{"formula": "the reaction Mo((CH3)3CN)2(N(CH3)2)2* → Mo((CH3)3CN)2(N(CH3)2)* + N(CH3)2* on Mo(110) precovered with 2.3 (CH3)3CN per nm²", "case": "1.75 nm² cell", "xc": "optB88-vdW//rev-vdW-DF2", "remark": "the same calculation in rev-vdW-DF2 missed its lab check on clean surfaces' barriers", "Ea from the adsorbed reactant [eV]": 0.52, "ETS − E(gas-phase reactant) [eV]": -1.45, "ΔΔE_TS (covered − clean, each vs. gas phase) [eV]": 2.56}
{"formula": "carbon-depositing step CHCCHCH(O)CCHC* → CHCCH(O)CHCCH* + C* on the (100) face of rhodium", "xc": "rev-vdW-DF2", "remark": "this method missed its lab check", "Ea from the adsorbed reactant [eV]": 0.94}
{"formula": "reaction chd* → cyclo[CH2CHCHCHCHCH]* + H* on Ir(111) precovered with 1.9 (MeCp) per nm²", "case": "1.61 nm² cell, chd: 1,3-cyclohexadiene", "xc": "r2SCAN+rVV10//rev-vdW-DF2", "remark": "the same calculation in rev-vdW-DF2 missed its lab check on clean surfaces' barriers", "Ea from the adsorbed reactant [eV]": 0.62}
{"formula": "reaction Ru(CH2CHCHCH2)(PhEt)* → Ru(PhEt)* + CH2CHCHCH2* on Ru(0001) precovered with 3.8 NH per nm²", "case": "1.59 nm² cell, PhEt: ethylbenzene", "xc": "RPBE//rev-vdW-DF2", "remark": "a bond is so stretched that an adsorbate may be little more than its pieces; the barrier may be far too high, as the path may not begin at the reactant's lowest pose; DFT didn't follow the whole path; the reactant is unbound in this method, so this means little", "Ea from the adsorbed reactant [eV]": 1.03}
{"formula": "H atom transfer from adsorbed CH2CH to the Al-terminated NiAl(100) surface, leaving C2H2*", "xc": "rev-vdW-DF2", "remark": "this method missed its lab check", "Ea from the adsorbed reactant [eV]": 0.55}
{"formula": "SiF3N(CH3)2* → N(CH3)2* + SiF3* on Co/Si-terminated CoSi2(110)", "xc": "rev-vdW-DF2", "remark": "this method missed its lab check; a lower path, on which other bonds change too, may exist", "Ea from the adsorbed reactant [eV]": 0.67, "ETS − E(gas-phase reactant) [eV]": 0.09}